DFT results

Q: What does DFT-r2SCAN give for antipolar orthorhombic (Pbca) HfO2 (clamped to the polar phase's (101) plane at +3% biaxial strain, in its own lowest orientation) (remark: not checked against measurements)?
A: The energy relative to the polar Pca21 film is -1.8 meV per formula unit.